Calculated properties

| Compound | Symmetry | Case | Functional | Result |
|---|---|---|---|---|
| Al<sub>4</sub>NiY<sub>2</sub>Si<sub>2</sub>(001) slab | I4/mmm, No. 139 | 9.5 Å thick layer | DFT-PBEsol | electron work function 2.79 eV |
| Ga<sub>4</sub>AlP<sub>2</sub>As<sub>3</sub> | Cm, No. 8 | - | mBEEF | average electron effective mass 0.11 m0 |